Simulation summary

Calculations on the Co_{Zr} defect in baddeleyite (zirconium dioxide) (charge -1, spin 2, about C1 symmetry, nucleus: O with 1 Co at 2.11 Å and 3 Zr at 2.15 to 2.27 Å, 2.11 Å from the atom with the most spin) with PBEsol on HSE06 geometries yield an isotropic ¹⁷O hyperfine coupling a of -10.6 MHz, an axial ¹⁷O hyperfine coupling b (A∥ = a + 2b) of -3.89 MHz, a quadrupole coupling eQVzz/h of ¹⁷O of -1.61 MHz and a net spin on the atom (in its Voronoi cell) of 0.120 electrons.
With GGA-PBEsol, we obtain for Zn_6 supported on single-layer h-BN (lowest-energy structure found, unreacted with the surface) (remark: the same calculation in r2SCAN+rVV10 missed its lab check; a larger cell may hold a lower, longer shape) a binding energy per atom against isolated adatoms (positive if bound) of 0.37 eV, an energy to detach one atom as an isolated adatom of 0.45 eV, an energy per atom relative to the bulk metal of 1.16 eV, a binding energy per atom against free atoms (positive if bound) of 0.43 eV, an energy to split into adsorbed clusters of 4 and 2 atoms of 0.64 eV and an energy to split into adsorbed clusters of 3 and 3 atoms of 1.08 eV.
With r²SCAN, we obtain for wurtzite ZnS with Ca on 33.3% of the cation sites (stress-free, one quasi-random Zn32Ca16S48 cell, uniform polarization reversal through the layered hexagonal structure) (remark: not checked against measurements) a switching barrier of 154.2 meV per formula unit, an energy of the reversed state relative to the start, with the dopants left in place of 2.0 meV per formula unit and a spontaneous polarization (half the charge switched along c) of 49.3 μC/cm².
With HSE06 at r2SCAN's lattice, we obtain for Be on Si's site next to interstitial F in 4H-SiC (P63mc) (4H polytype, charge -1, C1 symmetry, local vibrational mode: the 2nd highest of 5) (remark: may lie within the host's longitudinal optical band) a harmonic wavenumber of 983 cm-1.
With r2SCAN on HSE06 geometries, we obtain for La on Zr's site next to a vacancy of O in HfZrO4 (Pc) (polar orthorhombic phase, Hf and Zr in alternate (001) planes, charge 0, spin 1/2, on the O site with 1 Hf and 2 Zr at a mean 2.11 Å, about C1 symmetry, nucleus: Zr with 6 O at 2.02 to 2.24 Å, 3.58 Å from the atom with the most spin) (remark: the isotropic part is numerically unsure by about 3 MHz; the isotropic part lacks core polarization; in a test radical the isotropic part was over 25% off the all-electron value) an isotropic ⁹¹Zr hyperfine coupling a of -37.8 MHz.
With RPBE//rev-vdW-DF2, we obtain for the dissociation of adsorbed CH3OH to adsorbed CH3O and H on Rh(211) with 1.7 preadsorbed acetylacetonate ligands per nm² (1.78 nm² cell, acac: acetylacetonate) (remark: not checked against measurements) a reaction energy (each species adsorbed separately) of -0.15 eV.
With HSE06 on r2SCAN geometries, we obtain for an O atom (bonded to 2 Ga and 1 Zn; 2.77 Å from the defect) at interstitial H (charge -1; as a hydroxyl; nearest metals Ga at 2.4 Å, Zn at 2.7 Å, Ga at 2.8 Å, Ga at 3.0 Å and Ga at 3.0 Å) in amorphous Ga-Zn oxide (Ga:Zn = 2:1) (remark: such values missed their lab check; a learned potential made the glass; metals trap two of the electrons) a quadrupole coupling C_Q of ¹⁷O of 3.66 MHz.
With HSE06 on r2SCAN geometries, we obtain for an O atom (bonded to 2 Ga and 1 Zn; 3.08 Å from the defect) at interstitial H (charge -1; as a hydroxyl; nearest metals Ga at 2.3 Å, Ga at 2.4 Å, Ga at 2.6 Å, Ga at 2.7 Å and Zn at 3.1 Å) in Ga-Zn-O in the amorphous phase (Ga:Zn at. ratio 5:1) (remark: such values missed their lab check; a learned potential made the glass; metals trap two of the electrons) a quadrupole coupling C_Q of ¹⁷O of 5.35 MHz.
Calculations on a C atom (in C12H30HfN3; bonded to 2 H, N and C; one of 6 alike) of reacted Hf(NEt2)4 (split into C12H30HfN3 (on O) and C4H10N (on Mo)) on Mo(110), with half a layer of O in threefold hollows (2×1) (coverage 0.55 per nm²) with PBEsol ΔSCF on r2SCAN+rVV10 geometries (remark: its lab check passed, but had no case like this; other products may be lower) yield a core-level C 1s binding energy (from the Fermi level, calibrated to one measured line) of 285.48 eV.
With r²SCAN, we obtain for an O atom (bonded to 3 Ga; 3.37 Å from the defect) at interstitial H (charge +1; as a hydroxyl; nearest metals Ga at 2.4 Å, Ga at 2.4 Å, Ga at 3.0 Å, Ga at 3.1 Å and In at 3.4 Å) in In-Ga-O in the amorphous phase (In:Ga at. ratio 1:2) (remark: such values missed their lab check; a learned potential made the glass) a quadrupole coupling C_Q of ¹⁷O of 6.37 MHz and a field-gradient asymmetry η of 0.20.
Calculations on Sn_In near the a-HfO2/a-In3GaZn2O8 interface (0.9 Å into the amorphous In3GaZn2O8 from interface 2, at a site bonded to 6 O, Fermi level at the VBM of amorphous In3GaZn2O8, against grey Sn and tetragonal In) with HISS (remark: one site in one model; a hybrid's energy for a metal is a doubtful reference; not checked against measurements) yield a formation energy (charge +1) of -2.50 eV.
Calculations on the reaction Al(C2H5)(EtCp)* → Al(C2H5)* + (EtCp)* on Al-terminated NiAl(100) with rev-vdW-DF2 (remark: this method missed its lab check; an adsorbate's ring lies on the surface, and has nearly left its metal; no saddle, as the path falls straight to the products) yield an energy of the proposed path's top above the adsorbed reactant of 0.10 eV.
Calculations on the Pd_{i} defect in HfC (hafnium carbide) (Fm-3m) with r²SCAN (remark: not checked against measurements; it pushes an atom of C off its site) yield a solution energy (against bulk Pd) of 7.11 eV.
With optB88-vdW//rev-vdW-DF2, we obtain for the reaction Ni(CH2CHCH2)(Cp)* → Ni(CH2CHCH2)* + (Cp)* on Ni/Si-terminated NiSi(111) precovered with 4.3 I per nm² (slab cell with a surface area of 1.16 nm²) (remark: the same calculation in rev-vdW-DF2 missed its lab check on clean surfaces' barriers; the layer rearranges into a higher form than its reference, and a lower one may exist; the clean surface was searched harder than the layer; DFT didn't follow the whole path; it binds differently on the clean surface; the clean surface's value is doubtful) an energy of the transition state less that on the clean surface, both relative to the gas of 1.25 eV.
Calculations on Ru-site Ta in amorphous Ru70Ta30 (arithmetic mean over sites) with r²SCAN (remark: a learned potential made the glass) yield a Bader charge of Ta of 1.06 e, a Bader volume of Ta of 13.5 Å³, a magnetic moment of Ta of 0 μB and a distance from Ta to its nearest atom of 2.52 Å.
Calculations on a Mo atom (bonded to 2 O and 2 Cl, and to Cu of the surface) of intact adsorbed MoO2Cl2 on bare Cu(100) (coverage 0.99 per nm²) with PBEsol ΔSCF on r2SCAN+rVV10 geometries (remark: its lab check passed, but had no case like this; its calibration, in a metal, may not carry over; at best metastable, as a reacted form is lower; less sure for a transition metal in a compound) yield a core-level Mo 3d5/2 binding energy (from the Fermi level, calibrated to one measured line) of 229.49 eV.